DFT results

GGA-PBEsol gives the (11-20) surface plane of AlGa2InSb4 (P3m1) (6.6 Å film) an electron affinity of 4.51 eV.
GGA-PBEsol gives the (10-10) surface of alpha-quartz SiO2 (P3121) (10.0 Å film) an electron affinity of 3.97 eV. Experimentally, SiO2 (phase not stated) has an electron affinity of 0.9 eV.
HSEsol gives the (11-20) surface of PbSnS2 (R-3m) (8.4 Å film) an electron affinity of 3.34 eV.
r²SCAN gives the (11-20) surface plane of SnSi2Ge3 (P3m1) (4.1 Å film, hydrogen-capped) an electron affinity of 2.82 eV.